Computed values

orthorhombic Cr3GaB4 in Pmmm; PBEsol (remark: doubtful); shortest center-to-vertex distance in the Ga coordination polyhedron: 2.249 Å; d_max from Ga to its first coordination shell: 2.249 Å
monoclinic ordered Ga0.5Al1.5O3 in Cm; PBE; shortest center-to-vertex distance in the Ga coordination polyhedron: 1.949 Å; d_max from Ga to its first coordination shell: 2.087 Å
monoclinic ordered In0.5Ga1.5O3 in Cm; PBEsol; shortest center-to-vertex distance in the Ga coordination polyhedron: 1.786 Å; d_max from Ga to its first coordination shell: 2.159 Å
monoclinic GaB2N2P in Cm; rev-vdW-DF2; shortest center-to-vertex distance in the Ga coordination polyhedron: 1.839 Å; d_max from Ga to its first coordination shell: 1.844 Å
monoclinic InGa2P3 in Cm; PBEsol; shortest center-to-vertex distance in the Ga coordination polyhedron: 2.347 Å; d_max from Ga to its first coordination shell: 2.397 Å
Li2SrGa2 in I4/mmm, +1% biaxial strain in the (001) plane; PBEsol (remark: doubtful); shortest center-to-vertex distance in the Ga coordination polyhedron: 2.410 Å
monoclinic ordered In0.25Ga0.75Se in Cm; r2SCAN+D3(BJ); shortest center-to-vertex distance in the Ga coordination polyhedron: 2.441 Å; d_max from Ga to its first coordination shell: 2.578 Å
In2GaAl3P6 in Cm; PBEsol; shortest center-to-vertex distance in the Ga coordination polyhedron: 2.335 Å; d_max from Ga to its first coordination shell: 2.405 Å